Q: What does r²SCAN give for CoZr4N4 (space group P3m1)?
A: The ΔH_f is -1.5 eV atom⁻¹.

Task: estimate the HSE06 result for Hf3O12Sc4 (space group R3).
Answer: calculated minimum vertical gap between the valence and conduction bands 6.08 eV

Task: estimate the PBEsol+DMFT at 600 K result for Br6LiMnTi (space group P312).
Answer: proportion of states on the magnetic ions at that gap's poorer edge 85 %

Q: What does r2SCAN+rVV10 give for AlO4RbSi (space group P63)?
A: The net magnetic moment μ is 0.0 μB/atom.

Task: estimate the r2SCAN+U result for FeMg3O4 (space group P-1).
Answer: calculated bandgap 3.2 eV

Task: estimate the r²SCAN result for CuMn4Sb2Sn2 (space group P-6m2).
Answer: ρ_calc 7.13 g/cm³, energy relative to competing phases 56 meV/atom, atomization energy per atom 3.25 eV atom⁻¹ and D(E_F) 0.27 per eV per atom

Task: estimate the PBE result for Pb3O2(TeO3) (space group Cmc21).
Answer: ρ_calc 7.19 g/cm³ and atomization energy per atom 4.09 eV atom⁻¹
When Pb3O2(TeO3) (cubic) is measured, the density is 6.48 g/cm³ (powder).

Task: estimate the HSE06 result for AlCu2GaSe4 (space group I-4).
Answer: calculated bandgap 1.8 eV
In experiments on CuAl0.5Ga0.5Se2 (alloy), the band gap is 2.21 eV (single crystal, 10 K, from A exciton series, wavelength-modulated reflectivity).

Q: What does r2SCAN+rVV10 give for NbOF3 (space group I4)?
A: The average volume per atom is 13 Å3/atom.

Task: estimate the rev-vdW-DF2 result for Li2Sr2LaN3 (space group P3m1).
Answer: ΔH_f -0.7 eV atom⁻¹

Task: estimate the r²SCAN result for MoNp2O7 (space group Cmcm).
Answer: average volume per atom 16 Å3/atom

Q: What does r²SCAN give for C2CaLiN (space group P1)?
A: The average volume per atom is 13 Å3/atom.